Calculated properties

We ran PBE0-D3(BJ) on r²SCAN+rVV10 geometries on the reaction Si-C + H2O → Si-OH + H-C of one molecule with one Si-C bond in amorphous Si28B24N54C8H10 cell representing SiBCN with 8 at.% H (representative scissile bond of 1.9 Å, attacked Si center bearing 2 N and 2 C, departing C bearing 2 B and 2 Si, angled 95°, 115° and 130° from that bond) (remark: the glass is a bond-switching model; this glass's gap and easiest reactions may be those of defects) and found that its computed HOMO–LUMO gap at Γ of the initial molecule-free cell is 4.30 eV and its computed Γ–Γ gap of the periodic cell at the reactant-complex geometry is 4.32 eV.

We ran r²SCAN+rVV10 on the reaction SiCl4(g) → SiCl3* + Cl* (dissociative adsorption) at two neighbouring atoms of a step's edge (bare Si and bare Si) on otherwise H-covered 4H-SiC(000-1) with bilayer steps (2.62 nm² cell) (remark: its electronic state is in doubt) and found that its TS distance between the two Si atoms that become bonded is 3.37 Å, its R(Cl-Si) in the transition-state geometry, new bond is 3.17 Å, its TS bond length of the Si–Cl bond that is cleaved is 2.05 Å and its ν_i(TS), lower bound is 293 1/cm.

When the gas-phase ion-pair formation e⁻ + AlH2(NMe2) → AlH2⁺ + NMe2⁻ + e⁻ is calculated with PBE0-D3(BJ)//ωB97X-D3(BJ) (remark: not checked against measurements), the 0 K thermochemical threshold energy is 10.66 eV.

When Cr migration by the interstitial mechanism in CuAu-I ordered InGaAs2 [P-4m2] (an ordered alloy, path: the lowest for long-range travel within one plane, charge +1) is calculated with r²SCAN (remark: not checked against measurements), the migration barrier is 0.37 eV.

When the reaction CH3N(C)CH2CN(CH2)CH3* + O* → CH3N(C)CH2CN(CH)CH3* + OH* on Ni(111) is calculated with RPBE//rev-vdW-DF2, the energy barrier measured from the isolated adsorbed reactants is 1.34 eV.

We ran PBEsol ΔSCF on r²SCAN+rVV10 geometries on an F atom (bonded to Xe) of intact adsorbed XeF2 on hydroxylated monoclinic HfO2(-111) surface (2.3 terminal OH/nm², 2.3 bridging OH/nm²) (coverage = 0.76/nm2) (remark: not checked against measurements; at best metastable, as a reacted form is lower; less sure, as electrons probably drifted into a level that the hole pulls down) and found that its F 1s binding energy shift relative to F bonded to Xe in gas-phase XeF2 is -1.30 eV.

When the reaction Mo(PhEt)2* → Mo(cyclo[C(CHCH3)CHCHCHCHCH])(PhEt)* + H* on Mo(110) precovered with 1.1 PhEt per nm² (1.75 nm² cell, PhEt: ethylbenzene) is calculated with harmonic transition-state theory on optB88-vdW//rev-vdW-DF2 (remark: the same calculation in rev-vdW-DF2 missed its lab check on clean surfaces' barriers; any barrier to entering the layer is left out; may be too fast, as any rise to the separated fragments isn't counted), the log₁₀ of the reaction probability per gas-surface collision at 300 °C, without blocking by the layer is 0.0.

When IrF* + H* → Ir* + HF* on Ir(111) is calculated with rev-vdW-DF2 (remark: this method puts whole depositions too far uphill), the reaction energy with each species adsorbed separately is 1.46 eV.

We ran ωB97M-V/SMD//B3LYP-D4 with no outer waters on the aqueous conversion of [SiF3(OH)(H2O)] (trigonal bipyramidal, singlet) to [SiF3(OH)(H2O)2] (octahedral, singlet) (stoichiometry completed with H₂O(l)) (remark: not checked against measurements) and found that its ΔG°(25 °C) is 21.0 kJ mol⁻¹.

When the reaction Ga* + 3 F* → Ga vacancy + GaF3(g) at a top Ga atom (originally bonded to 6 F) on hexacoordinate site on the (01-12) face of GaF3 (A = 2.01 nm² per surface cell) is calculated with rev-vdW-DF2//r²SCAN+rVV10 (remark: not checked against measurements), the desorption energy (E_des) of the etch product is 3.62 eV.

We ran HSE06 ΔSCF on a Hf atom (bonded to 6 O at 1.99 to 2.36 Å; 2.2 Å into the amorphous HfO2 from the interface) in a stack of HfO2-covered GaAs(110) (remark: atoms' shifts narrowly missed their lab check; one small model of the interface; the frozen core made Hf's shifts 21% too large in test molecules) and found that its Hf 4f binding energy shift relative to the average inside the amorphous HfO2 is 0.07 eV.

We ran r²SCAN on an O atom (bonded to 3 In and 1 Zn at 2.04 to 2.26 Å) in amorphous In-Zn mixed oxide with a molar In-to-Zn ratio of 1:3 (quenched sample no. 4, free of defects) (remark: such values missed their lab check; a learned potential made the glass) and found that its ¹⁷O quadrupolar coupling constant C_Q is 2.50 MHz and its EFG asymmetry parameter η is 0.62.

When layered hexagonal (held flat) Ga0.75Sc0.25N with compensating vacancies on 4.17% of the cation sites and compensating vacancies on 4.17% of the N sites (0 GPa, Ga34Sc12N46 quasirandom supercell, single configuration) is calculated with r²SCAN+rVV10 (remark: not checked against measurements), the energy above the wurtzite phase is 276.0 meV per formula unit.

When a Ga atom (bonded to 4 O at 1.77 to 1.88 Å) in amorphous In-Ga-Zn oxide (In:Ga:Zn = 5:1:3) (defect-free, quenched sample 2) is calculated with r²SCAN with semicore states (remark: such values missed their lab check; a learned potential made the glass; the sign means little, as η is near 1), the ⁷¹Ga quadrupolar coupling constant C_Q is -18.8 MHz.

When ion-pair production in the gas phase (e + RuO2(OH)2 → RuO2(OH)⁺ + OH⁻ + e) is calculated with ωB97M-V//ωB97X-D3(BJ) (remark: not checked against measurements), the 0 K thermochemical threshold energy is 11.14 eV.

When a surface W atom (bonded to 10 W, and to N and Sn of the adsorbate; 0.1 Å above the adsorbate-free surface's top heavy atom; one of 3 alike) beside reacted Sn(NMe2)4 (split into C4H12N2Sn (on W) and 2 × C2H6N (on W)) on bare (110)-oriented tungsten surface (coverage = 0.88/nm2) is calculated with r²SCAN on r²SCAN+rVV10 geometries (remark: other products may be lower), the Bader charge on W in the ground state is 0.26 e and the Bader charge of W with the core hole (hole charge included) is -0.32 e.

When oxygen incorporated on the nitrogen sublattice next to lithium incorporated on the aluminum sublattice in AlN (most stable configuration of each charge state) is calculated with r²SCAN (remark: not checked against measurements), the lowest eigenvalue of the elastic dipole tensor in charge state -1, with the Fermi level at the VBM (positive for lattice expansion) is -5.5 eV, the intermediate principal double-force moment of the defect (elastic dipole, positive = expansive), charge -1, Fermi level at the top of the valence band is 5.5 eV and the elastic dipole tensor, max. principal value (q = -1, E_F at VBM, > 0 for expansion) is 6.9 eV.

We ran LAK on r²SCAN geometries on an O atom (neighbours Ga at 1.81 Å (which has 4 O), Zn at 1.97 Å (4 O), In at 2.15 Å (5 O); 2.81 Å from the defect) at an O vacancy (charge +1; the missing O was bonded to 2 In and 1 Ga; nearest metals Ga at 1.3 Å, In at 1.9 Å, In at 2.7 Å, Ga at 3.3 Å and Zn at 3.6 Å) in InGaZnO4 (amorphous, low density, 5.53 g/cm³) (remark: not checked against measurements; a learned potential made the glass; this form is never the stable one in HSE06) and found that its oxygen-17 isotropic hyperfine coupling (HFC) is -28.1 MHz, its smallest-magnitude principal component of the oxygen-17 hyperfine interaction is -18.3 MHz, its principal ¹⁷O hyperfine coupling constant of intermediate magnitude is -18.7 MHz and its ¹⁷O hyperfine tensor eigenvalue of greatest magnitude is -47.3 MHz.

When V_O with 2 added H near the a-HfO2/a-InGaZnO4 interface (distance from interface 1 into the amorphous InGaZnO4: 2.4 Å) is calculated with TASK (remark: one site in one model; the glass itself may hold the carrier; includes a wider rearrangement of the stack; the same calculation in HSE06 missed its lab check), the +2/0 CTL referenced to the VBM of amorphous InGaZnO4 is 2.44 eV.

When the reaction Zr(NMe2)4 → ZrC8H24N4* (in which the surface's N-Si bond parts; Zr(NMe2)4 = tetrakis(dimethylamido)zirconium) on amorphous Si3N4, surface groups: 4.3 NH2/nm² + 4.3 NH/nm² (slab cell with a surface area of 1.16 nm²) is calculated with rev-vdW-DF2//r²SCAN+rVV10 (remark: r2SCAN+rVV10 missed its lab check on barriers; its edge-sharing tetrahedra may be unusually reactive; one patch of a glass that a learned potential made; the slab has a lower form), the activation barrier relative to the adsorbed state is 1.27 eV and the E_TS − E(separated reactants) is 0.29 eV.

We ran r²SCAN+rVV10//rev-vdW-DF2 on C atom adsorbed on Ru(0001) at an O precoverage of 11.8 nm⁻² (lateral cell area: 1.02 nm²) (remark: the same calculation in rev-vdW-DF2 missed its lab check on clean surfaces) and found that its energy of formation from CH4(g) and H2(g) is 3.02 eV and its adsorption energy relative to that on the clean surface (positive = destabilized) is 1.88 eV.

When ion-pair production in the gas phase (e + V(OH)3 → V(OH)2⁺ + OH⁻ + e) is calculated with B2GP-PLYP-D3(BJ)//ωB97X-D3(BJ) (remark: not checked against measurements), the 0 K thermochemical threshold energy is 9.70 eV.

When free-standing hexagonal BN monolayer with one B atom replaced by Sn is calculated with rev-vdW-DF2 (remark: depends on the cell's size; a lower bound, as the guest's own compounds aren't counted; not checked against measurements), the E_f(q = 0), B-rich, μ_Sn = μ(α-Sn) is 5.78 eV and the E_f(q = 0), N-rich, μ_Sn = μ(α-Sn) is 3.23 eV.

When Sc adatom on free-standing graphene with a tetravacancy (one C and its three nearest neighbours removed) is calculated with RPBE on r²SCAN+rVV10 geometries (remark: the same calculation in r2SCAN+rVV10 missed its lab check), the E_ads at the most favorable site, referenced to the isolated atom, positive for binding is 4.12 eV, the E_TS (through-sheet penetration, free atom = 0) is -3.30 eV, the energy at the global minimum site vs. adatom on the pristine sheet is -3.26 eV and the transition-state energy of through-layer migration, adatom on the pristine layer as reference is -2.45 eV.

When an added N atom (bonded to 3 Si at 1.79 to 1.85 Å; 1.2 Å into the Si from the interface) at a Si dangling bond (backed by three Si, a model of the Pb1 centre) with N in place of the Si (charge 0; 1.2 Å into the Si from the interface) in a stack of SiO2 on (001) silicon is calculated with HSE06 ΔSCF (remark: atoms' shifts narrowly missed their lab check; one small model of the interface), the N 1s peak position in binding energy (zero at the Si VBM, one-point experimental calibration) is 397.32 eV.

When an O atom (bonded to 1 In, 1 Ga and 1 Zn; 2.26 Å from the defect) at an O vacancy (charge +2; the missing O was bonded to 1 In and 3 Ga; nearest metals Ga at 2.2 Å, In at 2.3 Å, Ga at 2.5 Å, Ga at 2.6 Å and Ga at 3.0 Å) in amorphous In-Ga-Zn oxide (In:Ga:Zn = 1:3:2) is calculated with LAK on r²SCAN geometries (remark: such values missed their lab check; a learned potential made the glass), the ¹⁷O quadrupolar coupling constant C_Q is 4.46 MHz.

We ran harmonic transition-state theory on RPBE//rev-vdW-DF2 on the reaction Ni(tmeda)Cl2* + Si* → Ni(tmeda)Cl* + SiCl* on Si-terminated NiSi2(111) (tmeda: tetramethylethylenediamine) (remark: further bonds break past the saddle) and found that its log10 of the forward reaction rate per site in s⁻¹ at unit coverages and 200 °C is 5.7, its log10 of the forward reaction rate per site in s⁻¹ at unit coverages and 300 °C is 6.9, its log10 of the forward reaction rate per site in s⁻¹ at unit coverages and 400 °C is 7.8 and its log10 of the reverse rate coefficient in s⁻¹ per surface site at 300 °C, for unit coverages of the reacting species is -0.7.

When a stack of Al2O3 on In-terminated InP(001) (interface 2, the lower cation-terminated (001) face of InP against Al2O3) is calculated with HISS (remark: one small model of the interface; the same calculation in HSE06 missed its lab check), the height of the InP valence band maximum above that of amorphous Al2O3 is 1.76 eV and the conduction-band discontinuity ΔE_c, amorphous Al2O3 minus InP is 3.05 eV.

We ran B3LYP-D4/C-PCM on the first intermediate in the aqueous cleavage of the Si-O bond of Si(OSiH3)3-OSiH3 (a cluster model of SiO2) by acid hydrolysis with H3O⁺ (3 further explicit waters, etchant at 1 mol/L, associative path; at this point: adduct) and found that its silicon–oxygen separation along the bond to the leaving group is 1.645 Å.

When Hf(NEtMe)4 adsorbed on bare α-quartz SiO2(0001), closed by siloxane bridges (molecular adsorption, coverage 0.70 nm⁻²) is calculated with r²SCAN+rVV10 (remark: not checked against measurements), the E_ads (negative for stable adsorption) is -0.72 eV.

We ran r²SCAN on N_O in amorphous In-Ga-Zn-O (In:Ga:Zn = 1:4:1) (O site, first coordination shell in the undefected structure: 2 Ga (1.81, 1.87 Å) + 1 Zn (1.94 Å)) (remark: a learned potential made the glass; not checked against measurements, and a related check on crystals missed; a single hole may be bound too weakly; one site in one model) and found that its effective two-electron correlation energy (U_eff) is 0.43 eV.

We ran r²SCAN on an In atom (neighbours O at 2.11, 2.17, 2.18, 2.19, 2.21 and 2.23 Å; nearest metal Zn at 2.88 Å; 3.48 Å from the defect) at an O vacancy holding one H (charge 0; as H on metal; the missing O was bonded to 2 In and 2 Zn; nearest metals Zn at 1.9 Å, In at 2.0 Å, Zn at 2.0 Å, In at 2.5 Å and In at 3.5 Å) in In-Ga-Zn oxide (amorphous, 2:1:3 metal atomic ratio) (remark: not checked against measurements; a learned potential made the glass; it may ionize in a larger cell; this method's Ga and In couplings were 30 to 70% too small in two measured radicals; the isotropic part lacks core polarization; this form is never the stable one in HSE06) and found that its a_iso(¹¹⁵In) is 74.0 MHz, its ¹¹⁵In hyperfine coupling tensor principal component (smallest in magnitude) is 72.5 MHz, its ¹¹⁵In hyperfine interaction along the principal axis of second-strongest coupling is 73.1 MHz and its principal ¹¹⁵In hyperfine coupling constant of greatest magnitude is 76.3 MHz.